Simulation summary

Formula, Space group, Functional, C44 [GPa], νH, Aggregate compressional wave velocity VP [km s⁻¹], Polycrystalline shear wave velocity [km s⁻¹], Debye temperature ΘD from the average sound velocity [K]
potassium indium bismuth bromide (K2InBiBr6), #146, PET-OMat-S (machine-learned potential), 6.10, 0.339, 2.334, 1.152, 112.0
FeGeF6, R-3, PET-OMat-S (machine-learned potential), 37.30, 0.122, 3.789, 2.486, 342.1